Computed values

wurtzite AlN, uniaxial strain ∥ [0001]: -0.5% | DFT-PBE | orientationally averaged effective hole mass (harmonic average) 0.667 m₀